[RPBE] F diffusion along the Σ19 (116)[1-10] symmetric tilt grain boundary in bcc W (remark: the same calculation in r2SCAN missed its lab check): migration barrier of the pair of substitutional F and a vacancy on W sites (along [1-10]) = 1.96 eV, migration barrier of the pair of substitutional F and a vacancy on W sites (along [33-1]) = 3.20 eV, migration barrier of the interstitial F (along [1-10]) = 0.83 eV, migration barrier of the interstitial F (along [33-1]) = 3.16 eV